Calculated properties

r2SCAN+SOC gives Cd3HgTl4Cl4 (I-42m) (remark: doubtful: it includes the strain energy of another functional's geometry) a formation energy referenced to the P4/nmm phases of HgTlCl and CdTlCl of -5.779 meV per atom.